At the derived from r²SCAN, and from the RPA on the lowest face (on RPBE's orbitals, with r²SCAN's relaxation) level, Th2Cu2Tl (space group Cmmm) shows a shear modulus × atomic spacing / surface energy (RPA) of 6.9.

At the r²SCAN level, MoTaTi (space group I4mm, no. 107) shows a ΔH_f of -0.1 eV/atom.

According to r²SCAN, Sc7ZrB24O48 (space group P1) has a shear modulus of elasticity of 26 GPa and an E-modulus of 65 GPa.

According to band alignment in G0W0 (on r²SCAN's bands), the (21-34) InBi3O6 surface (space group R-3, no. 148) has a G0W0 ionization potential of the most stable surface of 5.94 eV and an E_vac − E_CBM (G_0W_0) of 2.36 eV.

At the r²SCAN level, delafossite CoAgO2 (space group R-3m, no. 166) (no spin) shows a volume per atom of 11 Å³/atom.

According to r²SCAN+rVV10, the (001) surface of Cu2Al2TeS3 (space group C2) has a surface energy γ of 0.6 J/m^2.

At the HSE level, V2CaO6 (space group C2/m, no. 12) shows a calculated minimum vertical gap between the valence and conduction bands of 4.24 eV.

At the RPBE level, the (11-20) Al4CdAs4Se surface (space group R3m, no. 160) shows a RPBE adsorption energy of O of 0.27 eV, a CO adsorption energy (RPBE) of -0.38 eV and a RPBE adsorption energy of O relative to that of CO of 0.65 eV.

Experiment gives CdDyCsSe3 (Cmcm) a band gap of 2.57 eV (single crystal, (010) face). According to HSE, CdDyCsSe3 (space group Cmcm, no. 63) (remark: 4f levels left out) has a calculated minimum vertical gap between the valence and conduction bands of 3.12 eV and a calculated E_g (with SOC) of 2.99 eV.

At the r²SCAN level, the (100) double perovskite WCaBa2O6 surface (space group Fm-3m, no. 225) shows a surface energy γ of 1.1 J/m^2.

According to a search for surface states (r²SCAN), ZnBa2As2 (space group Ibam, no. 72) has a calculated surface electronic gap from a semilocal exchange-correlation functional of 0.89 eV.

At the r²SCAN level, VAc3N5 (space group I4/mcm, no. 140) shows a density of 8.98 g cm⁻³, a formation energy with respect to competing phases of -51 meV per atom, a crystal binding energy relative to isolated atoms of 5.71 eV/atom and a density of states at the Fermi energy of 0.32 per eV per atom.